Calculated properties

| Compound | Theory | Conduction band offset of PbI$_2$ with respect to BiClTe [eV] |
|---|---|---|
| PbI$_2$/BiClTe van der Waals heterostructure | r²SCAN+rVV10 with HSE06 band edges | 0.204 |